Simulation summary

| compound | space group | system | theory | ionization potential (IP) [eV] | expt. |
|---|---|---|---|---|---|
| Al2GaTe3 | No. 12 | two-dimensional crystal, 2-layer | r2SCAN+rVV10 | 5.2 | - |
| CdMgTe5Zn3 | No. 44 | (010) facet, film thickness 8.8 Å | GGA-PBEsol | 5.3 | - |
| AlSiO3 | P-31m | (10-10) surface, 4.1 Å film | GGA-PBEsol | 5.7 | - |
| F2HNa | No. 58 | (001) facet, film thickness 5.2 Å | HSE | 9.4 | - |
| Rb2TiBr4I2 | C2/m | (010) surface, 3.7 Å film | r²SCAN | 6.3 | - |
| PRbZn | No. 187 | (11-20) facet, film thickness 6.1 Å | HISS+SOC | 4.1 | - |
| BeZn2Te3 | - | (100) film, about 8 Å thick ({110} on the underlying cubic axes), with O for the outermost Te | LDA | 6.4 | - |
| Al2GaN3 | No. 12 | (100) facet, film thickness 18.5 Å | optB88-vdW | 5.0 | - |
| HgGeS | P3m1 | (11-20) surface, 5.3 Å film | HSE | 5.7 | - |
| B8 BaO | - | (11-20) facet, film thickness 15.0 Å | SCAN+rVV10 | 2.2 | BaO (Fm-3m): ionisation energy 5 eV (photoemission threshold) |
| KIrS2 | R3m | (11-20) surface, 16.6 Å film | HSE | 3.9 | - |
| Br2ClY | No. 12 | two-dimensional crystal, 2-layer | rVV10 | 7.5 | - |
| Br2IK | No. 166 | (11-20) facet, film thickness 7.9 Å | r²SCAN | 5.9 | - |
| CGeSi2 | No. 5 | (100) facet, film thickness 12.0 Å | r²SCAN | 5.1 | - |
| KScSe2 | No. 160 | (11-20) facet, film thickness 13.8 Å | mBEEF | 4.7 | - |
| F8Fe2Hf | No. 121 | (110) facet, film thickness 7.0 Å | HISS | 8.6 | - |